## a shorted capacitor of tetragonal (P4mm) PbTiO3 (001) on SrO-ended SrRuO3(001) and under Au(001), 17 cation planes thick, ending in TiO2, cubic perovskite SrRuO3 and fcc Au strained to fit the film, abrupt single-domain model, polarized away from the top interface
PBEsol on r²SCAN+rVV10 geometries results
remark: the same calculation in HSE06 missed its lab check; the top electrode is strained by up to 5.7%; sensitive to the k-mesh; carriers spilled into the film in r2SCAN+rVV10, so barriers and fields reflect a pinned band edge, not the interface
Φn (P pointing away from the interface): 0.78 eV
Schottky barrier for electrons ΦBn (P toward the contact): -0.34 eV
hole injection barrier at the electrode from which the polarization points away: 0.83 eV
hole Schottky barrier height with polarization pointing toward the interface: 1.95 eV